GGA-PBEsol gives the band of the bend of OH bonded to Si (mixed with the Si-O stretch of OH bonded to Si; motion of the slab's own bonds; the 3rd highest in wavenumber of 3 such; one mode per cell) at the reacting site before the step O-H* + O-SiMe2(NMe2)* → (O)2SiMe2* + HNMe2 (earlier: SiMe2(NMe2)2 binds at O-H and loses NMe2 as HNMe2) on amorphous SiO$_{2}$ surface with 4.1 OH groups per nm² (1.5 nm² surface cell) (remark: such values missed their lab check in r2SCAN+rVV10; one small patch, and a learned potential made the glass) a harmonic wavenumber of 1054 cm-1.

PBE0-D3(BJ)//ωB97X-D3(BJ) gives dissociative electron capture by gaseous RhCl(PF3)2 to form the RhCl(PF3)⁻ anion and neutral PF3 (remark: not checked against measurements) a thermochemical threshold energy at 0 K of -0.93 eV.

LAK on r2SCAN geometries predicts that an O atom (bonded to 3 In at 2.03 to 2.07 Å) (the lower in coupling of 2 such) in amorphous In2O3 (defect-free, quenched sample 2) (remark: such values missed their lab check; a learned potential made the glass) has a quadrupole coupling C_Q of ¹⁷O of 4.23 MHz.

PBE0-D3(BJ)//ωB97X-D3(BJ) gives gaseous ZrCl3Br (name: bromotrichlorozirconium) (remark: not checked against measurements) an adiabatic ionization energy of 10.64 eV, a vertical electron affinity of 1.15 eV, an adiabatic electron affinity of 1.64 eV and an anion vertical detachment energy of 2.22 eV.

r²SCAN predicts that a vacancy of O in ZrSiO4 (I41/amd) (charge +2, atom: O with 2 Si at 1.65 to 1.75 Å and 1 Zr at 2.33 Å, 4.2 Å from the defect) has a Bader charge of O (ground state) of -1.61 e and a change in the Bader charge of O (from the perfect crystal) of -0.13 e.

PW6B95-D3(BJ)//ωB97X-D3(BJ) predicts that an intermediate complex in the ligand exchange MoI$_{4}$ + Al(CH$_{3}$)$_{2}$Cl → MoClI$_{3}$ + Al(CH$_{3}$)$_{2}$I in the gas phase (total spin 1, having the pre-existing bonds as well as the new ones) (remark: not checked against measurements) has an enthalpy at 298 K relative to the separated reactants of -67.6 kJ/mol.

r2SCAN+rVV10 predicts that interstitial manganese in cubic indium monoarsenide (F$\bar{4}$3m) has a distance from the Mn atom to its nearest neighbour, As (charge +2) of 2.60 Å.

r2SCAN ΔSCF on r2SCAN+rVV10 geometries gives a Si atom (bonded to 2 H, and to O of the surface) of intact adsorbed SiH2 on amorphous Al$_{2}$O$_{3}$ with a surface OH density of 7.2 nm⁻² (θ = 0.90 nm⁻²) (remark: not checked against measurements; one small patch, and a learned potential made the glass; the surface is metastable, as it has a lower form; at best metastable, as a reacted form is lower; a bond of the surface opens) a core-level Si 2p3/2 binding-energy shift (relative to Si bonded to 2 H in gaseous SiH2) of -3.17 eV, an initial-state part of the Si 2p3/2 shift (relative to Si bonded to 2 H in gaseous SiH2) of -1.17 eV and a final-state (screening) part of the Si 2p3/2 shift (relative to Si bonded to 2 H in gaseous SiH2) of -2.00 eV.

HSE06 on r2SCAN geometries predicts that an O atom (bonded to 1 In and 2 Ga; 2.77 Å from the defect) at an O vacancy (charge 0; the missing O was bonded to 1 In, 1 Ga and 2 Zn; nearest metals Ga at 1.5 Å, In at 1.9 Å, Zn at 2.2 Å, Zn at 2.5 Å and In at 3.5 Å) in a-InGaZnO$_{4}$ cooled at a rate of 270 × 10¹² K/s (remark: such values missed their lab check; a learned potential made the glass) has a quadrupole coupling C_Q of ¹⁷O of 6.32 MHz.

GGA-PBEsol gives the 70° asymmetric grain boundary (10 $\bar{6}$ $\bar{4}$ 1)/(8 $\bar{6}$ $\bar{2}$ $\bar{9}$) containing F solute atoms in close-packed hexagonal Ru (minimum-energy arrangement found, solute density 3.97 atoms nm⁻²) (remark: not checked against measurements; the solute changed the boundary's structure; a lower structure may exist) a segregation energy from its most stable site in bulk Ru (negative if bound) (mean per solute atom) of -3.55 eV.

transition-state theory with Eckart tunneling on PBE0-D3(BJ)//ωB97X-D3(BJ) predicts that the gas-phase insertion GeCl4 + SiF2 → GeCl3SiClF2 (remark: the same calculation in ωB97M-V missed its lab check on rates; may be far slower at low pressure) has a log10 of the rate constant in cm³ molecule⁻¹ s⁻¹ (100 °C, high-pressure limit) of -19.1, a log10 of the rate constant in cm³ molecule⁻¹ s⁻¹ (200 °C, high-pressure limit) of -18.1, a log10 of the rate constant in cm³ molecule⁻¹ s⁻¹ (300 °C, high-pressure limit) of -17.4 and a log10 of the rate constant in cm³ molecule⁻¹ s⁻¹ (400 °C, high-pressure limit) of -16.9.

r2SCAN+rVV10 gives a free-standing (100) film of 5 cation layers cut from rock salt (Fm-3m) GaN (bare) (remark: this method missed its lab check) a change from the bulk in the spacing between cation layers 1 and 2 (counted from the surface, mean of both faces) of -2.6 % and a change from the bulk in the spacing between cation layers 2 and 3 (counted from the surface, mean of both faces) of 0.4 %.

r2SCAN ΔSCF on r2SCAN+rVV10 geometries predicts that a B atom (in BF2; bonded to 2 F, and to Co of the surface) of reacted BF3 (split into BF2 (on Co) and F (on Si)) on clean CoSi$_{2}$(111) surface with Si–Co–Si trilayer termination (θ = 0.91 nm⁻²) (remark: not checked against measurements; other products may be lower) has a core-level B 1s binding-energy shift (relative to B bonded to 3 F in gaseous BF3, after adding the adsorbate-free surface's work function) of -6.26 eV, an initial-state part of the B 1s shift (relative to B bonded to 3 F in gaseous BF3, after adding the adsorbate-free surface's work function) of -1.13 eV and a final-state (screening) part of the B 1s shift (relative to B bonded to 3 F in gaseous BF3, after adding the adsorbate-free surface's work function) of -5.13 eV.

GGA-PBEsol gives B4 Al$_{0.75}$Sc$_{0.25}$N with 4.17% P occupancy of the anion site (fully relaxed Al$_{36}$Sc$_{12}$P$_{2}$N$_{46}$ supercell, one special quasi-random structure) (remark: the same calculation in HSE06 missed its lab check) a calculated band gap (counting any defect levels) of 2.67 eV.

ωB97M-V/SMD//B3LYP-D4 gives Si-H scission by H2O (aq., Si(GeH$_{3}$)$_{2}$(OH)-H cluster for SiGe) (+3 explicit H2O, pure H2O, associative) (remark: this method missed its lab check) a gas-phase electronic part of the Gibbs energy barrier at 25 °C of 83.1 kJ/mol, a continuum solvation part of the Gibbs energy barrier at 25 °C of -17.0 kJ/mol, a zero-point part of the Gibbs energy barrier at 25 °C of -8.4 kJ/mol, a thermal enthalpy part of the Gibbs energy barrier at 25 °C of -1.1 kJ/mol and an entropic (-TΔS) part of the Gibbs energy barrier at 25 °C of 46.4 kJ/mol.

binary-encounter-Bethe (BEB) theory on Hartree-Fock orbitals with an ωB97M-V threshold predicts that gaseous MoF4(NH2) (name: amidotetrafluoromolybdenum) (remark: not checked against measurements; Hartree-Fock's electronic state may differ from DFT's) has a peak total electron-impact ionization cross section of 9.40 Å² and an electron energy at the peak of the ionization cross section of 114 eV.

rev-vdW-DF2//r2SCAN+rVV10 predicts that the removal of one surface atom as PtI2(g) on initially bare Pt(111), after adsorbing 7.5 I per nm² (0.80 nm² cell) (remark: not checked against measurements; a rebuilt layer, which a real surface needn't reach; an upper bound) has a removal energy (at the easiest site found, with any ligands taken from the surface) of 3.25 eV.

r2SCAN-D4//ωB97X-D3(BJ) predicts that gaseous Ru(OMe)3 (name: trimethoxoruthenium) (remark: not checked against measurements) has a vertical ionization energy of 7.44 eV, an adiabatic ionization energy of 7.22 eV and a vertical electron affinity of 0.62 eV.

r2SCAN-D4//ωB97X-D3(BJ) gives the gas-phase ion-pair formation e⁻ + NHMe → NMe⁺ (rearranged) + H⁻ + e⁻ (parent molecule: methylaminyl radical) (remark: not checked against measurements) a thermochemical threshold energy at 0 K of 10.46 eV.

PBE0-D3(BJ)//ωB97X-D3(BJ) predicts that the gas-phase dissociation HfCp2Me2 → HfCp2Me + CH3 (remark: not checked against measurements) has a bond dissociation energy at 0 K of 2.80 eV.

r²SCAN gives a single O atom inserted into amorphous Ta$_{50}$N$_{32}$O$_{18}$ (mean over cells, most stable site half filled in equilibrium with ideal triplet O2 gas) (remark: not checked against measurements; a learned potential made the glass) a log10 of the gas pressure in bar (25 °C) of -134.7, a log10 of the gas pressure in bar (100 °C) of -105.7 and a log10 of the gas pressure in bar (400 °C) of -54.4.

r2SCAN-D4//ωB97X-D3(BJ) gives gas-phase negative ion formation via e⁻ + ZrOCl$_{2}$ → ZrCl$_{2}$ + O⁻ (remark: not checked against measurements) a thermochemical threshold energy at 0 K of 6.07 eV.

transition-state theory on ωB97M-V//r2SCAN+rVV10 with a CCSD(T) cluster correction predicts that the reaction SiCl2(g) + Cl* → SiCl3* (insertion in a surface bond) at a surface Ge atom next to Ge on Cl-covered Si(001)-2×1 (2.36 nm² cell) (remark: not checked against measurements) has a log10 of the rate constant of crossing the barrier in s⁻¹ (from the adsorbed state, 800 °C) of 9.9.

rev-vdW-DF2 predicts that a 2-atom Ir cluster on the β-Si$_{3}$N$_{4}$(10$\bar{1}$0) surface terminated by 4.5 NH$_{2}$ and 4.5 NH per nm² (prior to any reaction with the substrate) (remark: the same calculation in r2SCAN+rVV10 missed its lab check; may include a change of the surface itself; an atom lies within the surface; a lower flat form between the capping groups may have been missed; rests on an intact structure that is metastable against reacting with the surface) has an energy of the heaped or upright form less the flat-lying form of 0.15 eV.

r2SCAN+rVV10 predicts that a vacuum-separated HfO$_{2}$ ($\bar{1}$11) slab containing 5 cation layers and constructed from the monoclinic structure (space group P21/c) (relaxed in-plane lattice parameters, as-cut surface areas, clean surfaces) (remark: not checked against measurements) has an effective coordination number in cation layer 1 (counted from the surface, mean of both faces) of 5.9, an effective coordination number in cation layer 2 (counted from the surface, mean of both faces) of 6.8 and an effective coordination number in cation layer 3 (counted from the surface, mean of both faces) of 6.8.

r2SCAN-D4//ωB97X-D3(BJ) predicts that the gas-phase ion-pair formation e⁻ + ZnMe(NC4H8) → Zn(NC4H8)⁺ + CH3⁻ + e⁻ (ligand: pyrrolidino) (remark: not checked against measurements) has a thermochemical threshold energy at 0 K of 10.02 eV.

LAK on r2SCAN geometries gives an O atom (bonded to 2 In and 2 Ga; 3.93 Å from the defect) at an O vacancy (charge +2; the missing O was bonded to 2 Ga and 1 Zn; nearest metals Ga at 2.3 Å, Zn at 2.7 Å, Ga at 3.2 Å, Ga at 3.4 Å and Zn at 3.5 Å) in amorphous In-Ga-Zn oxide (In:Ga:Zn = 1:3:2) (remark: such values missed their lab check; a learned potential made the glass) a quadrupole coupling C_Q of ¹⁷O of 2.73 MHz.

r2SCAN + spin-orbit coupling predicts that YB$_{2}$C$_{2}$ (P4/mbm) (r2SCAN-optimized geometry) has a product ρλ of resistivity and mean free path (constant mean free path, along a) of 15.3 ×10⁻¹⁶ Ω m², a product ρλ of resistivity and mean free path (constant mean free path, along c) of 14.1 ×10⁻¹⁶ Ω m² and a product ρλ of resistivity and mean free path (constant mean free path, from the conductivity's mean over directions) of 14.8 ×10⁻¹⁶ Ω m².

r²SCAN predicts that an O atom (neighbours In at 2.12 Å (which has 6 O), In at 2.12 Å (4 O), In at 2.14 Å (4 O), In at 2.23 Å (6 O); 2.61 Å from the defect) at an O vacancy (charge +1; the missing O was bonded to 4 In; nearest metals In at 2.0 Å, In at 2.3 Å, In at 2.4 Å, In at 2.6 Å and In at 3.7 Å) in amorphous In-Ga-Zn oxide (In:Ga:Zn = 5:1:3) (remark: not checked against measurements; a learned potential made the glass; it may ionize in a larger cell; this form is never the stable one in HSE06) has an isotropic ¹⁷O hyperfine coupling of -68.1 MHz, a principal ¹⁷O hyperfine value (smallest in size) of -56.0 MHz, a principal ¹⁷O hyperfine value (middle in size) of -56.3 MHz and a principal ¹⁷O hyperfine value (largest in size) of -92.1 MHz.

ωB97M-V//ωB97X-D3(BJ) predicts that gaseous MnBr(CO)5 (name: bromopentacarbonylmanganese) (remark: a ground state's spin is unsure) has a change in the cation's energy on relaxing from the neutral's geometry of -0.42 eV.

ωB97M-V/SMD//B3LYP-D4 predicts that acid hydrolysis of the Si–C bond in the low-k organosilicate cluster model SiF$_{3}$-CH$_{3}$ by aqueous H$_{3}$O⁺ (microsolvated by 4 extra waters, 1 mol/L etchant, associative route) (remark: this method missed its lab check; probably too high, as the hydronium must stay beside the bond) has a Gibbs energy barrier at 25 °C (largest rise from the reactants or any minimum reached first) of 170.6 kJ/mol, a log10 of the Eyring rate per bond in s⁻¹ (25 °C, 1 mol/L of etchant) of -17.1 and a log10 of the second-order Eyring rate constant per bond in L mol⁻¹ s⁻¹ (25 °C, dilute limit) of -17.1.

r2SCAN-D4//ωB97X-D3(BJ) predicts that O atom loss from gaseous OsOCl$_{4}$ to form OsCl$_{4}$ (remark: not checked against measurements; a ground state's spin is unsure) has a bond dissociation energy at 0 K of 4.90 eV.